{"compound": "(100) silicon with a 2×1 dimer reconstruction and every dimer atom singly Cl-terminated", "system": "etch step Cl2(g) → Cl (on the site's neighbour Si) + Cl (on the site's own Si), with the surface's Si-Si (the named bond) parted (the first reaction of Cl2 near the Si-Si dimer bond of (*O)(*Si)(*SiCl)SiCl; O inserted in one of its back bonds), 1.18 nm² cell", "method": "r²SCAN+rVV10", "Cl-Cl distance at the transition state (a bond that the reaction breaks) [Å]": 2.14}